Simulation summary

Al-doped InGaZnO4 (R3m, 6.25% of In sites, 7.7×10²⁰ cm⁻³), crystal with separate Ga and Zn layers, neutral dopants in a periodic supercell, undoped r2SCAN lattice parameters, without SOC
functional: r2SCAN meta-GGA
remark: not checked against measurements
number of free charge carriers in the host bands per impurity atom: 0.00

heavily Sn-doped 4H-SiC (P6_3mc) with 2.78% substitution on the Si sublattice (1.3×10²¹ cm⁻³), neutral dopants periodically arranged on hexagonal sites (4 C neighbors, symmetry 3m), undoped lattice constants from r2SCAN, SOC omitted
functional: LAK on r2SCAN geometries
remark: not checked against measurements; another form is close in energy, and other methods may prefer it
number of free charge carriers in the host bands per impurity atom: 0.00

R3m InGaZnO4 with 11.1% of the Zn atoms replaced by Ca (1.4×10²¹ cm⁻³), crystal with separate Ga and Zn layers, neutral dopants in a periodic supercell, undoped r2SCAN lattice parameters, without SOC
functional: LAK on r2SCAN geometries
remark: not checked against measurements
number of free charge carriers in the host bands per impurity atom: 0.00

SiGe (F-43m) with C on 3.12% of the Ge sites (7.3×10²⁰ cm⁻³), ordered alloy, periodic array of neutral dopants, at the undoped r2SCAN lattice, no spin-orbit coupling
functional: LAK on r2SCAN geometries
remark: not checked against measurements
number of free charge carriers in the host bands per impurity atom: 0.00

B-substituted β-Ga2O3 (C2/m, B on Ga sites, B/(B+Ga) = 8.33 at.%, 3.2×10²¹ cm⁻³), neutral dopant in a periodic supercell, site coordinated by 4 O, undoped r2SCAN lattice parameters, without SOC
functional: TASK on r2SCAN geometries
remark: not checked against measurements
number of free charge carriers in the host bands per impurity atom: 0.00

P-4m2 phase of Si3Ge in which tin substitutes for 12.5% of the germanium atoms (1.5×10²¹ dopants per cm³), non-SOC calculation, ordered alloy host at its undoped r2SCAN lattice constants, periodic neutral impurity array
functional: HSE06 on r2SCAN geometries
remark: not checked against measurements
number of free charge carriers in the host bands per impurity atom: 0.00
calculated undoped host band gap: 0.905 eV
energy separation of filled and empty bands in the doped crystal at the calculated k-points: 0.831 eV

SnO2 (P42/mnm) doped on the Sn site at an atomic ratio Mo/(Mo+Sn) of 4.17% (1.1×10²¹ cm⁻³), periodic dopants in charge state q = 0, undoped lattice parameters from r2SCAN, w/o SOC
functional: HSE06 on r2SCAN geometries
remark: not checked against measurements; one dopant per cell can't show mixed charge states
number of free charge carriers in the host bands per impurity atom: 0.00

tungsten-doped β-Ga2O3 (C2/m) at a doping level of 6.3×10²⁰ cm⁻³ (1.67% of the gallium sites), charge-neutral periodic doping, site bonded to 6 oxygen atoms, cell fixed to the undoped r2SCAN lattice, dopant site symmetry m, no spin-orbit interaction
functional: TASK on r2SCAN geometries
remark: not checked against measurements; one dopant per cell can't show mixed charge states
number of free charge carriers in the host bands per impurity atom: 0.00

heavily Bi-doped 4H-SiC (P6_3mc) with 2.08% substitution on the Si sublattice (1.0×10²¹ cm⁻³), ordered array of neutral impurities on quasi-cubic (k) sites, 4 nearest-neighbor C, pure host's r2SCAN lattice, local symmetry 3m, spin-orbit coupling neglected
functional: TASK on r2SCAN geometries
remark: not checked against measurements; another form is close in energy, and other methods may prefer it; one dopant per cell can't show mixed charge states
number of free charge carriers in the host bands per impurity atom: 0.00

R3m InGaZnO4 with 25% of the Ga atoms replaced by B (3.1×10²¹ cm⁻³), crystal with Ga and Zn in separate layers, periodic array of neutral dopants, at the undoped r2SCAN lattice, site symmetry 3m, no spin-orbit coupling
functional: TASK on r2SCAN geometries
remark: not checked against measurements
number of free charge carriers in the host bands per impurity atom: 0.00

ZnO:Sn (P63mc, [Sn] = 2.6×10²¹ cm⁻³, 6.25% of Zn sites), periodic dopants in charge state q = 0, undoped lattice parameters from r2SCAN, w/o SOC
functional: HSE06 on r2SCAN geometries
remark: not checked against measurements; one dopant per cell can't show mixed charge states
number of free charge carriers in the host bands per impurity atom: 0.00

bulk Si (Fd-3m) containing Pb_Si defects at a site fraction of 1.56% (7.7×10²⁰ cm⁻³), periodic dopants in charge state q = 0, undoped lattice parameters from r2SCAN, w/o SOC
functional: HSE06 on r2SCAN geometries
remark: not checked against measurements
number of free charge carriers in the host bands per impurity atom: 0.00
calculated undoped host band gap: 1.142 eV
energy separation of filled and empty bands in the doped crystal at the calculated k-points: 1.063 eV

P-4m2 phase of Si3Ge in which carbon substitutes for 12.5% of the germanium atoms (1.5×10²¹ dopants per cm³), non-SOC calculation, ordered alloy host at its undoped r2SCAN lattice constants, periodic neutral impurity array
functional: TASK on r2SCAN geometries
remark: not checked against measurements
number of free charge carriers in the host bands per impurity atom: 0.00

bulk SiGe (F-43m) in which 3.12% of the germanium sites are occupied by lead (impurity density 7.3×10²⁰ cm⁻³), non-SOC calculation, ordered alloy host at its undoped r2SCAN lattice constants, periodic neutral impurity array
functional: TASK on r2SCAN geometries
remark: not checked against measurements
number of free charge carriers in the host bands per impurity atom: 0.00

GaAs (F-43m) with a substitutional boron concentration of 1.4×10²¹ cm⁻³ (6.25% of the gallium sublattice), periodic dopants in charge state q = 0, undoped lattice parameters from r2SCAN, w/o SOC
functional: TASK on r2SCAN geometries
remark: not checked against measurements
number of free charge carriers in the host bands per impurity atom: 0.00

Si (Fd-3m) with C on 0.463% of the Si sites (2.3×10²⁰ cm⁻³), periodic array of neutral dopants, at the undoped r2SCAN lattice, no spin-orbit coupling
functional: r2SCAN meta-GGA
remark: not checked against measurements
number of free charge carriers in the host bands per impurity atom: 0.00